compound  space group  theory  result
monoclinic C₁₄H₈N₂  P2₁/c, #14  r²SCAN+rVV10  mean Bader atomic volume of carbon 10.5 Å3; mean Bader atomic volume of hydrogen 6.3 Å3; mean Bader atomic volume of nitrogen 22.1 Å3
rhombohedral Ba₈SbP₃Br₄  R3̄m, #166  r²SCAN+rVV10  mean Bader atomic volume of barium 30.3 Å3; mean Bader atomic volume of antimony 54.7 Å3; mean Bader atomic volume of phosphorus 44.8 Å3; mean Bader atomic volume of bromine 44.5 Å3